Calculated properties

At the r²SCAN+SOC level, free carriers (electrons) in BaZnOTe [P6_3mc] shows a max. power factor/τ (Seebeck magnitude ≥ 100 μV/K, T = 300 K) of 5.8 ×10¹⁰ W/(m K² s) and a max. power factor/τ (Seebeck magnitude ≥ 100 μV/K, T = 600 K) of 32 ×10¹⁰ W/(m K² s).
According to HSE06+SOC, holes in the valence band of BiScO4 [Cmmm] has a peak τ-scaled power factor σS²/τ at 300 K of 5.2 ×10¹⁰ W/(m K² s), a peak τ-scaled power factor σS²/τ at 600 K of 14 ×10¹⁰ W/(m K² s) and a peak τ-scaled power factor σS²/τ at 900 K of 27 ×10¹⁰ W/(m K² s).